DFT results

Q: What does DFT-PBEsol give for P diffusion along the coincidence interface of Ir(111) with N-terminated TiN(111) (matched at 16:13 surface cells, rotated by 13.9°, TiN strained by 0.8% and 0.8%) (remark: the same calculation in r2SCAN missed its lab check; an idealized interface)?
A: The migration energy of the substitutional phosphorus–iridium vacancy complex along [-101] is 2.01 eV, the migration energy of the substitutional phosphorus–iridium vacancy complex along [1-21] is 2.01 eV, the P interstitial(cy) migration barrier along [-101] is 1.55 eV and the P interstitial(cy) migration barrier along [1-21] is 1.55 eV.